Simulation summary

Randomly placed Ir atoms on Ru sites in Ru (space group No. 194) (N_defects/N_sites = 25.0/100) was studied in r2SCAN on PBEsol geometries, where its rough proportion of the projected density of states (PDOS) at the Fermi energy due to ruthenium equals 78 % and its rough proportion of the projected density of states (PDOS) at the Fermi energy due to iridium equals 22 %.
diffusion of the pair of substitutional C and a vacancy on Si sites along the (131) twin boundary in C54 TiSi2 (with a the shortest axis and c the longest) was studied in r²SCAN (remark: not checked against measurements), where its barrier height for diffusive migration along [10-1] equals 1.42 eV, its migration barrier in the plane, perpendicular to [10-1] equals 1.93 eV, its excess migration barrier over bulk for the easiest direction equals 0.08 eV and its migration barrier in the easiest direction minus the bulk's, plus the segregation energy equals -1.58 eV.
interstitial H in amorphous In2O3 (in cells of 150 atoms) (defect charge state -1, H environment: 3 bonded In (1.87, 2.00, 2.45 Å), nearest O (2.48 Å)) was studied in r²SCAN (remark: a learned potential made the glass; this method's wavenumbers just missed their lab check), where its highest H vibrational frequency in the harmonic approximation equals 1486 1/cm and its Bader net charge on hydrogen equals -0.48 e.
Within DD-PBE0 on HSE06 geometries, a Sb-for-La substitution (Sb_La) in hexagonal La2O3 (space group No. 164) (charge -1, spin 1/2, about Cs symmetry, nucleus: O with 3 La at 2.28 to 2.33 Å, 3.02 Å from the atom with the most spin) (remark: this charge is never the stable one; the sign means little, as η is near 1) is found to have a ¹⁷O quadrupole coupling constant of 1.01 MHz.
Mn on C's site in C (space group Fd-3m) (charge 0, spin 1/2, about D2d symmetry, nucleus: C with 4 C at 1.51 to 1.55 Å, 2.55 Å from the atom with the most spin, mean of 4 alike) was studied in HSE, where its ¹³C Fermi contact term a equals 23.5 MHz, its dipolar ¹³C hyperfine coupling constant T (A∥ = a_iso + 2T) equals 2.39 MHz, its spin-up minus spin-down electron count in the atom's Voronoi cell equals 0.014 electrons, its s-projected spin magnetization within the atom's PAW sphere equals 0.003 electrons and its l = 1 component of the spin population in the atom's PAW sphere equals 0.009 electrons.
surface-bound Ni(NO) on aluminum-terminated NiAl(100) was studied in rev-vdW-DF2 (remark: this method missed its lab check; some starts fell apart, so it may be short-lived), where its ΔE_f [Ni(s), NH3(g), H2O(g), H2(g) reference] equals 1.31 eV.
An Al atom (in C2H6Al; bonded to 2 C, and to 2 O of the surface) of the adsorbed product of the step O-H* + AlMe3 → O-AlMe2* + CH4 on α-quartz SiO2(10-10) (vicinal silanol density 7.6 nm⁻²) (coverage = 0.76/nm2) was studied in r2SCAN on r2SCAN+rVV10 geometries (remark: the product may have lower forms), where its Bader effective charge of aluminum in the ground state equals 2.37 e, its Bader charge of Al with the core hole (hole charge included) equals 2.56 e and its adsorbate's uptake of Bader electrons in response to core ionisation (overstates the charge transfer) equals 0.22.
The etch step (*Si)SiF3 + Br(g) → *Si• + SiBrF3(g) (Br• breaking the last Si-Si back bond; once the site has reacted with 2 F2) on Si(111) with one F on each top Si atom (1.15 nm² slab cell) was studied in transition-state theory on r2SCAN+rVV10 (remark: this method missed its lab check on barriers; an adsorbed atom starts beneath the surface; semilocal DFT tends to lower or remove radicals' barriers), where its log10 of the surface reaction rate constant in s⁻¹ at 25 °C, from the adsorbed state equals 7.9.
the gas-phase oxidative addition CoCl2 + CH3CH2I → Co(C2H5)Cl2I was studied in PBE0-D3(BJ)//ωB97X-D3(BJ) (remark: the same calculation in ωB97M-V missed its lab check on transition metals' reaction enthalpies; spin-contaminated; a ground state's spin is unsure), where its ΔH of reaction at 298 K equals 70.9 kJ/mol.
Within r2SCAN+rVV10, polar orthorhombic (Pca21) Hf0.25Zr0.75O2 with Ti on 6.25% of the cation sites (stress-free, one quasi-random Zr23Hf7Ti2O64 cell, uniform polarization reversal with the polar and spacer layers swapping roles) is found to have an average relative displacement of anions and cations on polarization reversal of 0.561 Å and an effective charge of an anion over its travel of -1.97 e.
An In atom (with a share of the trapped electrons; neighbours O at 2.12, 2.14, 2.30 and 2.37 Å; nearest metal In at 2.87 Å; 1.69 Å from the defect) at an O vacancy with one H 4.0 Å away (charge -1; as H on metal; the missing O was bonded to 2 In and 2 Zn; the metals nearest to the vacant site are In at 1.3 Å, In at 1.7 Å, In at 2.8 Å, Zn at 3.8 Å and Ga at 3.8 Å) in amorphous mixed oxide of indium, gallium and zinc in the atomic proportions 3:1:2 was studied in LAK ΔSCF on r2SCAN geometries (remark: not checked against measurements; a learned potential made the glass; metals trap two of the electrons, and in HSE06 such forms are almost never as stable as charge +1; without the cell's charged background, about 0.2 eV higher per unit of positive charge), where its In 3d core-level shift (CLS) from the mean In binding energy in the pristine film equals -0.36 eV.
Within optB88-vdW, ZrS2 (space group No. 164) (1T polytype) is found to have a length of lattice vector a of 3.678 Å and a c-axis lattice parameter of 5.863 Å. When it is measured, a = 3.661 Å (CdI2 type).
P on As's site at the As core of the 90° Shockley partial in GaAs (space group F-43m) (Burgers vector 1/6⟨112⟩, line along ⟨110⟩, glide plane (111), core structure: glide set, with the double-period reconstruction, one defect per 16.0 Å of line) was studied in r²SCAN (remark: this method missed its lab check in Si), where its binding energy to the dislocation (positive = attractive) at a Fermi level 0.2 eV above the VBM equals 0.15 eV and its binding energy to the dislocation (positive = attractive) at a Fermi level 0.82 eV above the VBM equals 0.61 eV.
A Cu–Al defect pair (Cu_Zn–Al_Zn) in ZnO (charge 0, C1 symmetry, local vibrational mode: the highest of 7, mainly a stretch of O-Al) was studied in RPBE at r2SCAN's lattice (remark: its lab check passed, but had no case like this; the structure may be metastable in r2SCAN), where its vibrational frequency in the harmonic approximation equals 745 1/cm.
Within ωB97M-V/SMD//B3LYP-D4, the intermediate in the aqueous cleavage of the Y-O bond of Y(OH)2(H2O)-OSi(OH)3 (a cluster model of a silicate of Y) by F⁻ (3 further explicit waters, etchant at 1 mol/L, a path on which the metal first binds the new group; at this point: with the bond whole and a new group other than water on the metal) is found to have an Y-O WBO (bond to leaving group) of 0.41, an IAO atomic charge at the Y centre of 1.41 e, a net atomic charge of the leaving O from IAO population analysis of -1.04 e and an Y-F WBO (newly formed bond) of 0.59.
Within r²SCAN, an In atom (bonded to 5 O; 3.97 Å from the defect) at interstitial H (charge +1; as a hydroxyl; nearest metals Ga at 2.4 Å, Ga at 2.5 Å, Ga at 2.6 Å, In at 2.8 Å and Zn at 2.8 Å) in amorphous mixed oxide of indium, gallium and zinc in the atomic proportions 2:3:1 (remark: not checked against measurements; a learned potential made the glass; without the cell's charged background, about 0.2 eV higher per unit of positive charge; with the core hole its sign may differ) is found to have an In 1s XPS binding energy shift (initial-state approximation) referenced to the mean of all In sites in the defect-free film of -0.08 eV and a defect-induced initial-state shift in the In 1s binding energy of the same atom of -0.04 eV.
Within one-shot HSE06 on r2SCAN+rVV10 orbitals and geometries, a free-standing (001) slab of monoclinic (P21/c) ZrO2 with 6 cation layers (2×1, no adsorbates, 2 Y_Zr + 1 V_O / 54 Å², dopants in the outermost cation layer) (remark: not checked against measurements) is found to have an energy to dissolve bixbyite Y2O3 in the host and precipitate monoclinic ZrO2 of 0.046 eV per Y.
A Cu–Zr defect pair (Cu_i–Zr_Hf) in monoclinic HfO2 (lowest formation energy configuration for each q) was studied in r²SCAN (remark: the supercell may bias an open shell's anisotropy; not checked against measurements), where its dE_f/dε_∥ ((001) biaxial strain, tension positive, charge state +2, E_F = E_VBM) equals -128 meV/% and its dE^f/dε under [100] uniaxial tension, charge state +2, E_F = E_V equals -36 meV/%.
Within PBEsol on r2SCAN geometries, the recoil ejection of In from the surface of bare In0.5Ga0.5As(110) surface (50° off-normal (outward) kick at a random open azimuth on the In atom 0.71 Å under the highest atom, 3-fold In-As bonded to the surface, 1.46 nm² surface cell at 0 K) (remark: not checked against measurements) is found to have an energy cost of removing a neutral indium atom with all atomic positions fixed of 5.65 eV.
Within optB88-vdW//rev-vdW-DF2, the conversion of surface-bound O2 to 2 O adatoms on the Rh(211) facet with an EtCp surface density of 1.7 per nm² (slab cell with a surface area of 1.78 nm²) (remark: not checked against measurements; it may split as it lands) is found to have a reaction energy with each species adsorbed separately of -2.69 eV.
The reaction TiCl4 → TiCl3* + Cl* (dissociative adsorption) on bare Cu2O(111) (A_cell = 1.24 nm²) was studied in r2SCAN+rVV10 (remark: other bonds change too; so low a frequency is only rough), where its lower limit of the transition-state imaginary vibrational frequency equals 99 1/cm.
Within HSE, a Rh-for-Mg substitution (Rh_Mg) in Mg3CdTe4 (space group No. 215) (alloy with ordered site occupancies) is found to have a zero-phonon line energy E_ZPL for capture of a hole by the defect with charge -1 of 1.75 eV, a reorganisation energy λ for hole capture by a centre of charge -1 of 0.32 eV, an average phonon energy for hole capture in charge state -1 of 18 meV, a lower limit of the Huang-Rhys parameter for hole capture at q = -1 of 17.4, a classical barrier ΔE_b for non-radiative hole capture in the -1 charge state of 1.62 eV and a PL peak position for radiative hole capture by the -1 charge state of 1.43 eV.
Within binary-encounter-Bethe (BEB) theory on G0W0 levels//ωB97X-D3(BJ), gaseous Ru(allyl)Cl(CO)2 (name: (allyl)dicarbonylchlororuthenium) (remark: not checked against measurements) is found to have an electron-impact total ionization cross section (TICS) at 70 eV of 23.4 Å², an electron-impact total ionization cross section (TICS) at 100 eV of 23.0 Å², an electron-impact total ionization cross section (TICS) at 200 eV of 18.6 Å², an electron-impact total ionization cross section (TICS) at 500 eV of 11.1 Å² and an electron-impact total ionization cross section (TICS) at 1000 eV of 6.78 Å².
Within ωB97M-V//ωB97X-D3(BJ), the exchange reaction TaF5(g) + GeH4(g) → TaHF4(g) + GeH3F(g) (remark: not checked against measurements; the saddle lies below the separated products) is found to have a ΔH‡(298 K) relative to separated reactants on the singlet surface of 91.7 kJ/mol.